Simulation summary

| crystal | symmetry | theory | remark | formation energy referenced to the I4/mmm phases of Nb$_{2}$Au$_{3}$ and Ta$_{2}$Au$_{3}$ [meV atom⁻¹] |
|---|---|---|---|---|
| orthorhombic Au$_{3}$NbTa | #63 | r2SCAN+SOC | doubtful: it includes the strain energy of another functional's geometry | -1.863 |